Calculations on FO4TeY (C2/m) with r2SCAN meta-GGA yield an energy offset between the first and second valence bands of 0.00 eV.
With r²SCAN+rVV10, we obtain for CdGa2S2Se2 (C2) an energy offset between the first and second valence bands of 0.04 eV.
With r2SCAN meta-GGA, we obtain for Li10Mg4O9 (P42/nmc) an energy offset between the first and second valence bands of 0.00 eV.
Calculations on C18H26 (P-1) with r²SCAN+rVV10 yield an energy offset between the first and second valence bands of 0.52 eV.
Calculations on Rb2STe3Y2 (P3m1) with r²SCAN+rVV10 yield an energy offset between the first and second valence bands of 0.00 eV.
Calculations on DyLi2NdO2Se2 (P4mm) with r2SCAN meta-GGA yield an energy offset between the first and second valence bands of 0.00 eV.
Calculations on Cs2KNpO5 (Immm) with r2SCAN meta-GGA yield an energy offset between the first and second valence bands of 0.07 eV.
Calculations on Cs2STe2V (C2/m) with r²SCAN+rVV10 yield an energy offset between the first and second valence bands of 0.40 eV.